When the (001) VRh2Al4 surface (I4/mmm, #139) is calculated with the study of adsorption in HSE06+D4 (starting from r2SCAN's structures), the adsorption energy of hydrogen from HSE06 with the D4 dispersion correction is -0.76 eV, the CO adsorption energy (HSE06+D4) is -1.84 eV and the HSE06-D4 adsorption energy of H relative to that of CO is 1.09 eV.

When half-Heusler MgPtSb (F-43m) is calculated with r2SCAN+rVV10, the net magnetic moment μ is 0.00 Bohr magnetons per atom.